Calculated properties

With r2SCAN, we obtain for Ba3Zn4Al2 (C2/m) a real part of the relative permittivity at 633 nm of -4.8 and an imaginary dielectric function ε2(633 nm) of 12. Calculations on NaErP4O12 (P21/c) with r2SCAN yield an electric field gradient Vzz at Na of 0.77 ×10²¹ V/m², a Na-site field-gradient asymmetry parameter of 0.93, a size of the Na NMR quadrupolar coupling CQ of 1.95 MHz and a highest pure quadrupole resonance frequency of sodium of 1.10 MHz. With r2SCAN+rVV10, we obtain for Ga4SnSe7 (Pc) a Pugh's ratio B/G of 1.81, a longitudinal speed of sound of 3.37 km s⁻¹, a transverse speed of sound of 1.90 km s⁻¹, an average sound speed v_avg of 2.11 km s⁻¹, a Debye temperature θD of 211 K and a κph,min of 0.45 W m-1 K-1. Calculations on triclinic Ti2ON2 (P1, triclinic) with r2SCAN shifted to the HSE06 gap yield an index of refraction at 11° to the a-axis for a wavelength of 589 nm of 3.26, an index of refraction at 589 nm for light polarized 33° from the c-axis of 3.32 and a refractive index at 589 nm in a direction 64° from the b axis of 3.40.